Simulation summary

Ti on Mo's site in free-standing monolayer 2H-MoS2
functional: r2SCAN+rVV10
favored charge state with the Fermi energy at the gap centre: -1 e

vacancy of Se beside a vacancy of Se across the layer in free-standing monolayer 2H-WSe2
functional: dielectric-dependent range-separated hybrid r2SCAN
favored charge state with the Fermi energy at the gap centre: 0.00 e
maximum stable defect charge q_max: 0.00 e
lowest accessible stable charge state q: -1 e